Relaxed structures from a DFT study of interstitial O near the interface of amorphous Al2O3 on amorphous In3GaZn2O8

They can include metastable forms and reference structures, such as a clean host or a free molecule. Learned potentials proposed many of the starting structures, and made any amorphous part.

A periodic cell (Al52Ga10In30O159Zn20, charge -2), relaxed in r2SCAN:
271
Lattice="11 0 0 0 11 0 0 0 26.1985" pbc="T T T"
O 0.376 10.153 0.194
In 8.321 3.519 0.282
O 7.509 9.456 0.26
In 2.537 3.771 0.597
O 5.574 7.131 0.611
Zn 6.839 0.203 0.815
Zn 3.541 0.395 0.76
O 9.256 5.198 1.002
O 5.947 3.194 1.14
Ga 5.744 5.245 1.051
In 3.487 7.467 1.079
In 9.371 9.138 1.132
O 1.334 7.788 1.16
O 3.859 5.224 1.415
In 0.112 6.077 1.424
Zn 0.031 2.495 1.571
O 9.161 2.282 1.709
O 3.287 9.718 1.722
O 3.303 2.072 1.924
Zn 1.345 9.748 1.948
O 1.04 4.028 2.253
O 5.843 0.124 2.475
O 0.861 0.857 2.547
O 9.439 7.506 2.464
O 8.867 10.535 2.62
Zn 8.482 5.699 2.712
In 5.352 2.149 2.813
O 6.542 5.632 2.767
O 3.927 7.301 3.143
Zn 4.149 5.212 3.413
Ga 10.368 0.131 3.503
Ga 2.35 1.565 3.472
Zn 8.872 2.731 3.546
O 0.594 6.547 3.626
In 4.309 9.478 3.56
O 0.28 9.479 3.655
O 7.166 1.969 3.973
O 9.461 4.507 4.035
O 4.741 3.555 4.224
Ga 10.205 7.748 4.175
O 6.188 8.914 4.173
In 7.297 10.7 4.211
O 3.521 0.367 4.3
In 0.681 4.465 4.309
Zn 2.337 7.153 4.312
O 10.016 1.485 4.636
In 6.489 6.891 4.604
O 2.7 5.317 4.831
O 1.787 2.608 4.88
O 8.579 7.145 5.094
O 2.998 8.727 5.264
Zn 1.229 9.505 5.404
In 6.347 2.867 5.68
O 6.9 4.986 5.707
O 8.826 10.14 5.695
O 10.888 8.116 5.936
O 6.344 0.453 6.011
Zn 4.326 0.479 6.071
In 9.01 4.958 6.112
In 3.195 3.912 6.202
O 0.164 4.884 6.291
O 5.26 6.974 6.32
Zn 1.221 1.616 6.529
In 9.237 1.016 6.561
O 4.533 2.362 6.605
O 8.157 2.928 6.794
O 1.121 10.681 6.893
In 8.916 8.393 6.981
Zn 0.432 6.582 7.097
In 3.944 8.243 7.191
O 10.648 2.163 7.441
Zn 5.946 5.498 7.359
O 4.326 10.292 7.644
O 2.19 2.837 7.735
O 9.41 6.384 7.708
O 1.854 7.745 7.892
In 6.498 10.752 8.043
O 4.248 4.732 8.075
O 7.236 8.741 8.201
Ga 0.955 9.447 8.235
O 8.454 0.529 8.479
In 4.056 2.551 8.714
O 10.239 9.033 8.819
O 6.026 1.727 8.853
In 7.858 2.784 8.92
O 6.916 4.832 8.951
In 0.445 2.994 9.127
O 4.422 8.041 9.332
Zn 8.701 5.623 9.352
O 9.529 3.866 9.82
O 1.842 9.634 9.841
Zn 2.337 7.46 9.861
In 3.966 10.093 9.893
O 3.316 1.08 10.05
In 4.938 5.191 10.088
In 6.661 8.272 10.208
O 6.07 10.354 10.228
O 10.932 1.272 10.271
In 9.278 0.111 10.357
O 1.917 3.607 10.419
Ga 10.259 8.024 10.436
O 8.597 7.183 10.555
Zn 1.529 0.379 10.722
O 4.754 3.226 10.665
O 0.621 6.844 10.679
Zn 6.026 1.522 10.901
O 7.999 1.743 10.926
O 3.268 6.229 11.07
O 6.098 6.455 11.261
Ga 3.205 2.549 11.606
O 9.969 9.512 11.594
In 1.549 5.12 11.86
In 9.318 3.035 11.983
O 3.607 9.475 12.021
O 2.08 1.24 12.348
Zn 8 6.335 12.315
In 4.513 7.449 12.306
O 6.206 8.731 12.498
O 4.992 1.332 12.586
O 10.946 4.102 12.711
O 3.045 3.942 12.803
O 8.047 4.516 12.777
Zn 5.235 10.417 12.825
O 10.013 1.358 13.169
Ga 9.94 8.989 13.422
O 8.583 7.732 13.531
Ga 0.815 1.383 13.623
In 2.305 9.233 13.662
O 0.516 8.087 13.806
O 3.434 7.455 14.001
Ga 5.658 2.123 14.113
O 7.481 2.209 14.114
O 5.637 3.961 14.364
Al 7.547 4.045 14.425
Zn 3.692 4.544 14.42
Al 10.969 4.219 14.523
In 7.028 8.633 14.53
O 1.216 10.803 14.497
O 6.116 10.483 14.603
O 1.489 5.28 14.703
O 10.099 5.741 14.775
O 9.401 10.068 14.841
O 0.777 2.65 14.918
In 9.082 1.28 15.144
Al 0.504 6.85 15.167
O 9.253 3.483 15.376
O 7.364 5.633 15.4
O 3.06 9.391 15.68
O 5.148 1.619 15.877
O 4.007 5.804 15.937
Al 3.579 7.633 15.876
O 5.609 7.678 15.865
Al 8.986 6.19 16.054
Al 6.048 0.12 16.225
Al 1.792 10.519 16.196
O 2.954 3.525 16.302
Al 5.759 5.837 16.315
O 10.168 7.525 16.313
O 1.853 7.056 16.358
Al 9.676 9.188 16.408
Al 2.22 5.225 16.492
O 7.943 8.684 16.573
O 7.734 0.5 16.701
Al 1.251 2.587 16.665
O 2.168 1.092 16.825
Al 4.491 2.921 16.935
O 0.51 4.283 16.998
O 0.255 9.902 16.952
O 10.49 1.89 17.196
O 5.707 4.208 17.226
Al 9.697 3.546 17.261
Al 6.455 8.312 17.442
O 5.442 9.899 17.358
O 8.875 5.178 17.533
O 7.973 2.893 17.867
O 6.609 6.459 17.912
O 3.895 7.778 17.853
Al 7.25 4.489 18.078
Al 7.849 1.228 18.31
O 2.434 5.312 18.314
Al 4.076 9.425 18.348
O 2.585 10.249 18.26
O 4.22 2.038 18.426
Al 0.811 9.645 18.629
Al 2.565 1.123 18.662
O 1.482 2.599 18.69
Al 2.63 6.965 18.798
Al 1.029 4.387 19
O 6.43 0.593 19.188
Al 10.796 1.83 19.159
O 10.179 3.544 19.177
O 1.288 8.037 19.152
O 6.757 8.587 19.22
O 10.104 9.136 19.248
O 9.216 0.869 19.368
O 0.742 0.239 19.473
O 0.019 5.789 19.493
Al 7.172 6.853 19.636
O 7.441 4.788 19.848
Al 5.042 1.568 19.929
Al 9.405 5.062 19.92
Al 10.621 7.481 19.872
O 8.878 6.848 19.998
O 4.5 9.413 20.152
Al 6.344 10.021 20.291
Al 9.419 10.374 20.261
O 3.335 0.915 20.38
O 3.393 6.812 20.431
O 1.83 4.317 20.808
O 5.89 6.446 20.834
O 5.862 2.882 20.919
O 7.927 10.196 21.098
O 0.409 1.943 21.154
Al 4.758 7.804 21.224
Al 0.888 0.259 21.316
Al 6.083 4.699 21.252
O 5.527 0.405 21.421
Al 2.903 5.524 21.518
Al 3.739 10.525 21.48
O 0.083 7.498 21.606
O 2.019 9.903 21.55
O 9.707 4.729 21.681
O 10.381 10.453 21.718
Al 1.336 3.111 21.987
O 6.106 8.787 21.982
Al 6.391 1.763 22.237
O 4.318 4.616 22.156
Al 1.645 8.19 22.348
Al 0.1 5.802 22.481
O 3.574 8.291 22.544
O 8.084 2.168 22.698
O 1.879 6.344 22.696
Al 7.526 9.502 22.657
O 7.118 4.805 22.787
O 2.729 2.422 22.941
Al 8.69 3.907 22.867
O 0.654 4.086 23.244
O 3.901 10.919 23.318
Al 10.471 10.055 23.417
O 0.92 0.454 23.492
Al 4.08 3.439 23.47
O 8.986 8.906 23.465
O 5.528 2.402 23.662
O 6.993 10.971 23.652
Al 2.568 0.905 23.861
O 0.727 8.826 23.859
O 10.149 6.02 23.958
O 4.994 6.428 24.083
Al 8.291 1.197 24.218
Al 6.539 5.734 24.207
Al 4.089 7.876 24.167
Al 9.294 7.422 24.449
Al 5.327 10.758 24.358
O 9.264 3.594 24.529
O 9.744 0.298 24.59
O 7.567 7.091 24.8
O 5.325 9.059 24.82
Al 10.974 4.137 24.853
Al 0.449 0.736 25.348
O 3.976 3.43 25.261
O 2.786 8.046 25.333
O 2.292 0.822 25.566
O 7.408 1.779 25.636
Al 5.646 2.614 25.578
O 6.567 4.582 25.558
Al 0.992 8.472 25.628
O 5.141 0.76 25.823
O 0.31 2.486 25.798
Al 6.524 8.173 25.794
O 10.218 7.875 25.876
O 1.044 5.053 25.955

A periodic cell (Al52Ga10In30O159Zn20), relaxed in r2SCAN:
271
Lattice="11 0 0 0 11 0 0 0 26.1985" pbc="T T T"
O 7.535 9.477 0.249
O 0.328 10.069 0.209
In 8.236 3.523 0.403
In 2.555 3.754 0.644
O 5.54 7.169 0.625
Zn 6.919 0.238 0.807
Zn 3.586 0.345 0.769
O 9.22 5.188 1.018
Ga 5.731 5.281 1.05
In 3.462 7.46 1.102
In 9.387 9.101 1.089
O 5.973 3.197 1.152
O 1.308 7.733 1.156
O 3.854 5.224 1.42
In 0.089 6.028 1.425
Zn 0.045 2.43 1.625
O 9.177 2.246 1.72
O 3.27 9.68 1.739
O 3.293 2.04 1.913
Zn 1.334 9.71 1.959
O 1.035 3.993 2.268
O 5.853 0.116 2.437
O 9.447 7.492 2.43
O 0.864 0.799 2.56
O 8.86 10.511 2.588
Zn 8.461 5.724 2.73
In 5.339 2.125 2.799
O 6.525 5.639 2.762
O 3.927 7.27 3.166
Zn 4.135 5.194 3.423
Ga 10.338 0.096 3.506
Ga 2.344 1.541 3.473
Zn 8.872 2.726 3.549
O 0.575 6.52 3.631
O 0.256 9.444 3.647
In 4.287 9.457 3.572
O 7.163 1.965 3.955
O 9.445 4.504 4.027
Ga 10.196 7.74 4.146
O 4.717 3.529 4.209
O 6.161 8.919 4.198
In 7.273 10.696 4.163
O 3.544 0.367 4.282
In 0.656 4.444 4.322
Zn 2.317 7.129 4.308
O 10.039 1.489 4.618
In 6.435 6.891 4.587
O 2.67 5.295 4.833
O 1.771 2.583 4.882
O 8.551 7.132 5.044
O 2.967 8.717 5.245
Zn 1.198 9.489 5.389
In 6.321 2.874 5.646
O 8.828 10.147 5.617
O 6.86 4.992 5.691
O 10.855 8.105 5.925
O 6.342 0.472 5.996
Zn 4.316 0.494 6.053
In 8.97 4.987 6.081
In 3.154 3.889 6.195
O 0.121 4.849 6.314
O 5.207 6.961 6.307
In 9.171 1.033 6.493
Zn 1.184 1.594 6.521
O 4.518 2.369 6.612
O 8.141 2.946 6.761
In 8.88 8.403 6.899
O 1.179 10.662 6.873
Zn 0.402 6.57 7.079
In 3.906 8.256 7.157
Zn 5.888 5.484 7.334
O 10.623 1.995 7.52
O 4.302 10.305 7.63
O 2.133 2.839 7.732
O 9.376 6.418 7.682
O 1.809 7.759 7.878
In 6.444 10.749 8.018
O 4.196 4.719 8.078
O 7.203 8.743 8.112
Ga 0.934 9.463 8.22
O 8.374 0.55 8.406
In 4.006 2.55 8.704
O 10.188 9.134 8.816
O 5.963 1.715 8.894
In 7.805 2.766 8.873
O 6.857 4.815 8.929
In 0.387 3.008 9.112
Zn 8.659 5.596 9.285
O 4.389 8.053 9.293
O 9.459 3.844 9.75
Zn 2.32 7.505 9.823
O 1.812 9.66 9.84
In 3.943 10.128 9.866
O 3.241 1.102 10.029
In 4.886 5.179 10.057
In 6.603 8.207 10.072
In 9.268 0.063 10.198
O 6.058 10.275 10.232
O 10.845 1.345 10.406
O 1.86 3.684 10.394
Ga 10.186 8.035 10.372
O 8.541 7.164 10.488
O 0.574 6.896 10.616
Zn 1.47 0.414 10.689
O 4.669 3.231 10.714
Zn 5.978 1.594 10.909
O 7.964 1.666 10.902
O 3.243 6.27 11.039
O 6.051 6.442 11.217
O 9.851 9.505 11.542
Ga 3.046 2.662 11.555
In 1.488 5.27 11.798
In 9.259 2.926 11.921
O 3.709 9.512 11.984
Zn 7.932 6.288 12.207
O 2.089 1.242 12.346
In 4.483 7.461 12.279
O 10.853 4.061 12.467
O 6.27 8.609 12.542
O 5.167 1.219 12.639
O 7.989 4.463 12.739
Zn 5.486 10.351 12.706
O 2.902 3.989 12.841
O 10.028 1.381 13.312
Ga 9.917 8.972 13.332
O 8.685 7.574 13.528
Ga 0.841 1.443 13.637
In 2.467 9.504 13.643
O 0.634 8.397 13.702
O 1.135 5.71 13.999
O 3.446 7.585 14.005
Ga 5.764 1.966 14.18
Al 0.139 4.307 14.158
O 5.615 3.821 14.309
O 7.574 2.219 14.369
Al 7.429 4.079 14.375
Zn 3.781 4.444 14.386
In 7.069 8.495 14.499
O 6.268 10.405 14.646
O 1.305 10.95 14.604
O 0.909 2.877 14.79
O 9.359 9.931 14.848
Al 0.804 7.125 14.94
O 9.779 5.088 15.052
In 9.144 1.099 15.226
O 9.105 3.807 15.346
O 7.274 5.668 15.363
O 3.077 9.404 15.725
Al 3.649 7.651 15.85
O 5.189 1.521 15.938
O 4.038 5.775 15.874
O 10.31 7.369 15.881
O 5.63 7.675 15.908
Al 8.842 6.332 16.126
O 1.945 6.923 16.241
Al 6.125 0.037 16.269
O 3.002 3.539 16.282
Al 9.799 9.011 16.327
Al 1.843 10.544 16.286
Al 5.749 5.823 16.363
Al 1.216 2.636 16.572
O 8.144 8.189 16.608
Al 2.367 5.211 16.685
O 7.817 0.333 16.791
O 10.412 1.986 16.8
O 2.114 1.157 16.879
Al 4.518 2.855 16.951
O 0.639 4.335 17.016
O 0.292 9.792 16.956
O 5.713 4.167 17.209
Al 9.7 3.588 17.294
O 5.513 9.816 17.38
Al 6.518 8.234 17.479
O 8.851 5.215 17.552
O 7.992 2.877 17.805
O 3.869 7.757 17.861
O 6.559 6.403 17.962
Al 7.235 4.461 18.106
O 2.6 10.269 18.229
Al 7.887 1.22 18.332
Al 4.093 9.411 18.342
O 2.531 5.321 18.439
O 4.198 2.055 18.47
Al 2.541 1.151 18.719
Al 0.832 9.649 18.68
O 1.417 2.6 18.76
Al 2.692 6.982 18.933
Al 1.063 4.4 19.038
O 10.167 3.524 19.125
O 6.439 0.612 19.159
O 1.312 8.026 19.157
O 6.816 8.559 19.227
O 10.129 9.123 19.255
O 9.291 0.899 19.363
O 0.017 5.79 19.428
O 0.775 0.242 19.538
Al 10.848 1.879 19.469
Al 7.179 6.822 19.692
O 7.456 4.769 19.861
Al 9.407 5.062 19.904
Al 10.635 7.467 19.896
Al 5.058 1.575 19.976
O 8.893 6.837 20.016
O 4.514 9.39 20.136
Al 6.354 10.016 20.282
Al 9.447 10.375 20.259
O 3.323 0.92 20.414
O 3.398 6.815 20.542
O 1.798 4.34 20.88
O 5.896 6.425 20.873
O 5.89 2.864 20.971
O 7.941 10.231 21.069
O 0.402 1.938 21.233
Al 6.102 4.667 21.314
Al 4.789 7.797 21.298
Al 0.923 0.23 21.44
O 5.542 0.395 21.387
O 2.044 9.855 21.536
Al 3.764 10.514 21.482
O 9.798 4.665 21.601
Al 2.902 5.521 21.624
O 0.11 7.467 21.613
O 10.386 10.431 21.727
O 6.133 8.812 21.97
Al 1.327 3.123 22.065
O 4.323 4.602 22.198
Al 6.478 1.706 22.306
Al 1.661 8.182 22.38
Al 0.067 5.782 22.499
O 3.585 8.297 22.584
O 8.14 2.307 22.688
Al 7.519 9.598 22.659
O 7.147 4.872 22.825
O 1.844 6.326 22.788
O 2.719 2.44 22.997
Al 8.79 4.116 22.959
O 0.59 4.064 23.318
O 3.943 10.936 23.295
O 0.975 0.445 23.423
Al 10.418 10.024 23.424
Al 4.103 3.423 23.506
O 8.943 8.922 23.473
O 6.99 0.101 23.569
O 5.549 2.408 23.686
O 9.774 5.907 23.75
Al 2.609 0.883 23.872
O 0.707 8.826 23.859
O 4.956 6.441 24.088
Al 6.507 5.77 24.233
Al 4.093 7.912 24.212
Al 8.514 1.523 24.262
Al 5.372 10.809 24.35
Al 9.201 7.396 24.414
O 9.799 0.335 24.572
O 9.307 3.375 24.597
O 7.506 7.126 24.839
O 5.335 9.104 24.821
Al 0.04 3.857 24.957
O 3.972 3.399 25.294
O 2.769 8.046 25.349
Al 0.497 0.613 25.366
O 2.316 0.627 25.551
Al 5.652 2.596 25.59
O 6.557 4.613 25.576
Al 0.975 8.413 25.622
O 7.429 1.793 25.655
O 5.156 0.771 25.832
O 10.219 7.772 25.801
Al 6.503 8.22 25.828
O 0.423 2.339 25.861
O 0.99 4.959 25.963

A periodic cell (Al52Ga10In30O159Zn20, charge -1, net moment 1 μB), relaxed in r2SCAN:
271
Lattice="11 0 0 0 11 0 0 0 26.1985" pbc="T T T"
O 0.361 10.139 0.195
In 8.302 3.522 0.291
O 7.508 9.46 0.257
In 2.534 3.774 0.601
O 5.559 7.132 0.599
Zn 6.846 0.207 0.819
Zn 3.536 0.39 0.757
Ga 5.736 5.248 1.045
O 9.238 5.202 0.998
O 5.947 3.197 1.141
In 3.479 7.469 1.081
In 9.369 9.137 1.124
O 1.327 7.777 1.158
O 3.852 5.226 1.412
In 0.098 6.071 1.417
Zn 0.029 2.491 1.573
O 9.16 2.282 1.704
O 3.277 9.715 1.721
O 3.295 2.072 1.915
Zn 1.337 9.743 1.946
O 1.03 4.03 2.253
O 5.838 0.128 2.473
O 0.856 0.853 2.542
O 9.43 7.51 2.459
O 8.857 10.541 2.608
Zn 8.467 5.712 2.705
In 5.34 2.152 2.811
O 6.528 5.64 2.763
O 3.929 7.302 3.144
Zn 4.143 5.218 3.409
Ga 10.355 0.136 3.494
Ga 2.342 1.567 3.463
Zn 8.866 2.745 3.535
O 0.585 6.552 3.627
O 0.266 9.482 3.647
In 4.303 9.485 3.554
O 7.161 1.98 3.966
O 9.45 4.52 4.028
O 4.726 3.558 4.225
Ga 10.197 7.756 4.166
O 6.178 8.926 4.18
In 7.288 10.708 4.196
O 3.523 0.379 4.292
In 0.668 4.472 4.309
Zn 2.33 7.159 4.302
O 10.015 1.5 4.623
In 6.471 6.903 4.593
O 2.688 5.324 4.828
O 1.781 2.612 4.872
O 8.568 7.154 5.088
O 2.994 8.733 5.254
Zn 1.224 9.511 5.386
In 6.344 2.881 5.67
O 6.884 4.998 5.697
O 8.823 10.152 5.673
O 10.879 8.129 5.932
O 6.35 0.474 6.01
Zn 4.325 0.491 6.059
In 8.994 4.992 6.095
In 3.195 3.904 6.173
O 0.145 4.882 6.298
O 5.261 6.994 6.326
In 9.204 1.037 6.529
Zn 1.217 1.614 6.512
O 4.535 2.368 6.607
O 8.158 2.955 6.79
O 1.161 10.683 6.878
In 8.904 8.413 6.96
Zn 0.426 6.591 7.08
In 3.937 8.264 7.178
Zn 5.935 5.507 7.348
O 10.647 2.099 7.459
O 4.322 10.311 7.641
O 2.178 2.854 7.72
O 9.404 6.415 7.702
O 1.844 7.761 7.888
In 6.48 10.777 8.041
O 4.245 4.737 8.073
O 7.235 8.771 8.194
Ga 0.952 9.464 8.22
O 8.431 0.56 8.457
In 4.047 2.571 8.706
O 10.229 9.084 8.82
O 6.014 1.752 8.871
In 7.855 2.805 8.911
O 6.914 4.846 8.946
In 0.437 3.014 9.091
Zn 8.696 5.645 9.335
O 4.41 8.067 9.333
O 9.54 3.897 9.806
Zn 2.342 7.487 9.84
O 1.827 9.669 9.836
In 3.952 10.124 9.881
O 3.291 1.11 10.041
In 4.943 5.2 10.068
In 6.654 8.289 10.184
O 6.055 10.368 10.236
In 9.274 0.131 10.304
O 10.899 1.349 10.339
O 1.898 3.62 10.408
Ga 10.246 8.055 10.418
O 8.593 7.203 10.547
Zn 1.501 0.415 10.702
O 4.729 3.248 10.685
O 0.618 6.887 10.677
Zn 6.03 1.562 10.909
O 8.006 1.768 10.919
O 3.26 6.237 11.043
O 6.099 6.464 11.244
Ga 3.172 2.574 11.586
O 9.936 9.546 11.575
In 1.52 5.157 11.794
In 9.368 3.041 11.947
O 3.612 9.485 12.014
O 2.089 1.249 12.343
Zn 7.99 6.344 12.289
In 4.507 7.464 12.263
O 6.215 8.726 12.492
O 5.018 1.331 12.596
O 10.957 4.149 12.734
O 3.007 3.984 12.797
O 8.082 4.522 12.771
Zn 5.267 10.422 12.791
O 10.03 1.394 13.201
Ga 9.888 9.054 13.39
O 8.597 7.723 13.548
Ga 0.833 1.38 13.625
In 2.32 9.247 13.648
O 0.479 8.161 13.795
O 3.446 7.447 13.973
Ga 5.677 2.088 14.136
O 7.496 2.213 14.158
O 5.641 3.944 14.343
Al 7.549 4.041 14.398
Zn 3.749 4.545 14.392
Al 10.961 4.187 14.546
In 7.005 8.613 14.518
O 1.24 10.81 14.503
O 6.101 10.468 14.608
O 1.644 5.155 14.677
O 10.213 5.76 14.834
O 9.387 10.104 14.834
O 0.829 2.656 14.915
In 9.106 1.3 15.169
Al 0.357 7.051 15.185
O 9.294 3.523 15.361
O 7.379 5.622 15.387
O 2.994 9.315 15.695
Al 3.606 7.594 15.832
O 5.178 1.594 15.9
O 4.012 5.774 15.95
O 5.593 7.65 15.861
Al 8.986 6.156 16.061
Al 6.069 0.085 16.241
O 1.801 6.917 16.168
Al 1.778 10.5 16.209
O 2.982 3.477 16.333
Al 5.771 5.815 16.325
O 10.072 7.582 16.332
Al 9.6 9.263 16.426
Al 2.252 5.138 16.524
O 7.884 8.742 16.558
O 7.758 0.472 16.714
Al 1.263 2.555 16.676
O 2.174 1.064 16.837
Al 4.515 2.881 16.96
O 0.536 4.263 16.971
O 0.229 9.892 16.952
O 10.492 1.875 17.161
O 5.722 4.186 17.224
Al 9.715 3.533 17.265
Al 6.441 8.301 17.444
O 5.409 9.867 17.355
O 8.884 5.162 17.534
O 7.99 2.873 17.847
O 3.815 7.743 17.823
O 6.614 6.449 17.9
Al 7.261 4.459 18.084
Al 7.851 1.214 18.32
O 2.423 5.313 18.319
Al 4.047 9.387 18.345
O 2.564 10.221 18.26
O 4.218 2.016 18.448
Al 0.795 9.634 18.636
Al 2.56 1.097 18.681
O 1.478 2.583 18.689
Al 2.638 6.937 18.872
Al 1.03 4.369 19.026
O 1.268 8.002 19.102
O 6.427 0.573 19.176
Al 10.804 1.817 19.197
O 10.187 3.53 19.162
O 6.749 8.565 19.215
O 10.096 9.124 19.251
O 9.222 0.862 19.369
O 0.741 0.226 19.483
O 0.013 5.772 19.485
Al 7.167 6.835 19.637
O 7.445 4.765 19.844
Al 5.04 1.539 19.948
Al 9.402 5.046 19.926
Al 10.611 7.463 19.869
O 8.874 6.831 19.993
O 4.489 9.373 20.144
Al 6.335 9.999 20.288
Al 9.413 10.364 20.266
O 3.325 0.882 20.39
O 3.39 6.789 20.472
O 1.826 4.309 20.818
O 5.884 6.42 20.827
O 5.866 2.855 20.929
O 0.401 1.936 21.143
O 7.918 10.183 21.091
Al 0.882 0.247 21.345
Al 6.082 4.672 21.263
Al 4.768 7.781 21.251
O 5.524 0.376 21.412
O 2.002 9.872 21.537
Al 3.727 10.482 21.485
Al 2.898 5.502 21.564
O 0.092 7.48 21.594
O 9.713 4.705 21.672
O 10.368 10.442 21.721
Al 1.325 3.096 21.996
O 6.11 8.77 21.978
Al 6.401 1.726 22.249
O 4.319 4.593 22.165
Al 1.638 8.18 22.359
Al 0.088 5.791 22.492
O 3.572 8.3 22.546
O 8.089 2.171 22.694
O 1.87 6.335 22.723
Al 7.519 9.505 22.658
O 7.12 4.802 22.789
O 2.722 2.412 22.94
Al 8.694 3.91 22.878
O 0.643 4.072 23.25
O 3.9 10.909 23.312
Al 10.453 10.039 23.417
O 0.922 0.45 23.457
Al 4.08 3.413 23.475
O 8.972 8.903 23.468
O 6.989 10.99 23.635
O 5.525 2.378 23.665
Al 2.567 0.891 23.854
O 10.094 6.006 23.931
O 0.716 8.82 23.859
O 4.987 6.436 24.05
Al 8.307 1.221 24.223
Al 6.528 5.736 24.203
Al 4.087 7.885 24.172
Al 5.326 10.768 24.36
O 9.265 3.551 24.537
Al 9.274 7.414 24.451
O 9.75 0.296 24.584
O 7.551 7.091 24.805
O 5.327 9.066 24.814
Al 10.979 4.077 24.867
Al 0.449 0.713 25.347
O 3.969 3.415 25.262
O 2.779 8.047 25.332
O 2.285 0.778 25.553
O 7.404 1.774 25.641
Al 5.641 2.606 25.582
O 6.552 4.581 25.55
Al 0.984 8.46 25.628
O 5.136 0.758 25.828
O 0.326 2.459 25.8
Al 6.519 8.179 25.797
O 10.213 7.858 25.87
O 1.026 5.035 25.95
